{"formula": "BaGa2InSi", "sg": "No. 42", "xc": "PET-OMat-S (machine-learned potential)", "alloy formation enthalpy from the I4mm parent compounds BaGa3In and BaSi3In [meV atom⁻¹]": 1.751}
{"formula": "Ba2GaSi5In2", "sg": "Amm2", "xc": "HSE06", "remark": "doubtful: it includes the strain energy of another functional's geometry", "alloy formation enthalpy from the I4mm parent compounds BaGa3In and BaSi3In [meV atom⁻¹]": 8.323}